TiN(111) surface with 1 ML of F at the lattice positions of the next N layer, MoCl5 adsorbed, surface cell area 0.93 nm²
functional: r²SCAN+rVV10
adsorption-induced change in cell dipole moment, positive with the positive end outward: -0.89 e Å
work function change upon adsorption: 1.72 eV
zero-point energy (ZPE) contribution to the adsorption energy: 0.01 eV
entropy change on adsorption (harmonic approximation, 250 °C, 1 bar): -173 J/(mol K)

Cu (111), bare, reaction Cu(dmap)2 → C10H23CuN2O2* + H* (by C-H scission; Cu(dmap)2 = bis(1-dimethylamino-2-propoxo)copper), surface cell area 1.48 nm²
functional: r²SCAN+rVV10
remark: not checked against measurements
ΔE_rxn (separated reactants → adsorbed products, surface annealed): -2.31 eV